formula & space group & case & theory & result \\
\hline
monoclinic B3 Fe1 Ni3 & Cc, No. 9 & +1.6% biaxial strain in the (001) plane, other dimensions held & PBE & mean NN distance 1.999 Å; d_min(Fe–first shell) 2.047 Å; longest Fe bond length in the first coordination shell 2.177 Å \\
Be3GaPBi2 & P-6m2 & on the lattice of Be3InPBi2 & PBE & mean NN distance 2.480 Å; mean distance d_avg of the 12 nearest atoms from the Ga site 3.660 Å \\
S1 Se1 Zr1 & - & 2D slab, on the lattice of MoSSe & PBE & mean NN distance 2.555 Å; thickness excluding van der Waals radii 3.563 Å; mean distance d_avg of the 6 nearest atoms from the Zr site 2.590 Å \\
tetragonal Al5 Cu3 Ni2 & P4/mmm, No. 123 & +4.5% shear strain between [001] and [100] & PBE & mean NN distance 2.500 Å; d_min(Al–first shell) 2.469 Å; longest Al bond length in the first coordination shell 3.082 Å \\
GeGa2Te4 & R3m & +1.6% biaxial strain in the (0001) plane, other dimensions held & rev-vdW-DF2 & mean NN distance 2.825 Å; d_min(Ga–first shell) 2.762 Å; longest Ga bond length in the first coordination shell 3.085 Å \\
monoclinic Bi1 K2 O6 Ta1 & Pm, No. 6 & on the lattice of K2TaNbO6 & PBEsol & mean NN distance 2.131 Å; mean distance d_avg of the 6 nearest atoms from the Bi site 2.017 Å \\
Bi1 Sc1 Se2 Te1 & - & 2D slab & PBEsol & mean NN distance 2.822 Å; thickness excluding van der Waals radii 6.800 Å; cell length a 4.040 Å; mean distance d_avg of the 6 nearest atoms from the Bi site 2.951 Å \\
monoclinic ordered Sn0.5Ge0.5Se2 & P21/c, No. 14 & +1.6% uniaxial strain along [010], other dimensions held & PBEsol & mean NN distance 2.566 Å; d_min(Ge–first shell) 2.787 Å; longest Ge bond length in the first coordination shell 2.809 Å \\
BaSrTi2O6 & Fm-3m & +1.5% biaxial strain in the (001) plane, other dimensions held & r2SCAN & mean NN distance 2.159 Å; d_min(Ba–first shell) 2.819 Å; longest Ba bond length in the first coordination shell 2.840 Å \\
rhombohedral Ga1 N4 Sc1 Y2 & R-3m, No. 166 & -4.5% uniaxial strain along [1-100], other dimensions held & r2SCAN & mean NN distance 2.208 Å; d_min(Y–first shell) 2.319 Å; longest Y bond length in the first coordination shell 2.369 Å \\
tetragonal Au1 Br6 Cs2 P1 & P4/mmm, No. 123 & on the lattice of Cs2AuPI6 & r2SCAN & mean NN distance 2.989 Å; mean distance d_avg of the 2 nearest atoms from the Br site 2.902 Å \\
trigonal Au1 Bi1 S2 & P3m1, No. 156 & on the lattice of AuInS2 & PBE+D3(BJ) & mean NN distance 2.567 Å; mean distance d_avg of the 4 nearest atoms from the Bi site 2.739 Å \\
FeSb3 skutterudite & - & +4.5% shear strain between [110] and [001] & PBEsol & mean NN distance 2.504 Å; d_min(Sb–first shell) 2.498 Å; longest Sb bond length in the first coordination shell 2.526 Å \\
cubic Co7 Ge6 Zr4 & Im-3m, No. 229 & +1% uniaxial strain along [001], other dimensions held & PBE & mean NN distance 2.523 Å; d_min(Zr–first shell) 2.786 Å; longest Zr bond length in the first coordination shell 2.852 Å \\
tetragonal Se2 Sn1 & I-42d, No. 122 & on the lattice of GeSe2 & PBE & mean NN distance 2.554 Å; mean distance d_avg of the 4 nearest atoms from the Sn site 2.554 Å \\
InCl & - & sheet, on the lattice of InBr & PBE & mean NN distance 2.795 Å; thickness excluding van der Waals radii 3.186 Å; mean distance d_avg of the 5 nearest atoms from the Cl site 3.221 Å \\
1T-HfSe2 & P-3m1, No. 164 & +0.75% shear strain between [11-20] and [0001] & PBE+D3(BJ) & mean NN distance 2.666 Å; d_min(Hf–first shell) 2.666 Å; longest Hf bond length in the first coordination shell 2.667 Å \\
Br1 P1 Ti1 & - & 2D slab, +3% uniaxial strain in its plane, at right angles to a shortest lattice vector, other dimensions held & PBEsol & mean NN distance 2.482 Å; thickness excluding van der Waals radii 5.462 Å; d_min(P–first shell) 2.431 Å; longest P bond length in the first coordination shell 2.479 Å \\
tetragonal Cu2 Mg1 Se2 & P-4m2, No. 115 & +1% uniaxial strain along [100], other dimensions held & PBE & mean NN distance 2.551 Å; d_min(Se–first shell) 2.522 Å; longest Se bond length in the first coordination shell 2.618 Å \\
trigonal Ge2 Sb1 Te5 V1 & P3m1, No. 156 & +1.6% biaxial strain in the (0001) plane, other dimensions held & rev-vdW-DF2 & mean NN distance 2.900 Å; d_min(Te–first shell) 2.778 Å; longest Te bond length in the first coordination shell 3.115 Å \\
monoclinic ordered WS0.25Se1.75 & Pm, No. 6 & +1% biaxial strain in the (001) plane, other dimensions held & PBE+D3(BJ) & mean NN distance 2.510 Å; d_min(W–first shell) 2.417 Å; longest W bond length in the first coordination shell 2.551 Å \\
orthorhombic C1 N2 Nb1 Ti2 & Imm2, No. 44 & on the lattice of Ti2HfCN2 & PBEsol & mean NN distance 2.138 Å; mean distance d_avg of the 6 nearest atoms from the Nb site 2.197 Å \\
monoclinic ordered Ga1.5Al0.5O3 & Cm, No. 8 & +1.5% shear strain between [100] and [010] & PBEsol & mean NN distance 1.857 Å; d_min(O–first shell) 1.834 Å; longest O bond length in the first coordination shell 2.075 Å \\
tetragonal Ga1 N4 Sc2 Y1 & I-4m2, No. 119 & on the lattice of YSc2InN4 & PBEsol & mean NN distance 2.270 Å; mean distance d_avg of the 6 nearest atoms from the Ga site 2.325 Å \\
orthorhombic Al2 In1 N3 & Immm, No. 71 & on the lattice of GaAl2N3 & PBE & mean NN distance 1.982 Å; mean distance d_avg of the 6 nearest atoms from the In site 2.154 Å \\
rhombohedral ordered Cd0.5Zn0.5Se & R3m, No. 160 & on the lattice of CdZnS2 & PBEsol & mean NN distance 2.383 Å; mean distance d_avg of the 4 nearest atoms from the Se site 2.429 Å \\
rhombohedral Cd2 Ge1 O6 Sn1 & R3, No. 146 & on the lattice of Zn2SnGeO6 & LDA & mean NN distance 1.910 Å; average distance from the Cd site to its first coordination shell 2.163 Å \\
ScTaO4 & I41/a & +3.38% shear strain between [110] and [001] & r2SCAN & mean NN distance 1.940 Å; d_min(O–first shell) 1.895 Å; longest O bond length in the first coordination shell 1.901 Å \\
Ta2IrAl & Pmmm & on the lattice of Ta2CuAl & PBEsol & mean NN distance 2.750 Å; mean distance d_avg of the 12 nearest atoms from the Ir site 2.792 Å \\
orthorhombic P2 W1 & Cmc21, No. 36 & +2.25% shear strain between [100] and [010] & PBEsol & mean NN distance 2.260 Å; d_min(P–first shell) 2.160 Å; longest P bond length in the first coordination shell 2.160 Å \\
trigonal ordered Mg0.5Cd0.5Se & P3m1, No. 156 & +1.5% biaxial strain in the (11-20) plane, other dimensions held & PBE & mean NN distance 2.647 Å; d_min(Cd–first shell) 2.686 Å; longest Cd bond length in the first coordination shell 2.705 Å \\
orthorhombic As1 Au1 F4 & Cmmm, No. 65 & on the lattice of AuSbF4 & r2SCAN+D3(BJ) & mean NN distance 2.139 Å; mean distance d_avg of the 6 nearest atoms from the As site 2.130 Å \\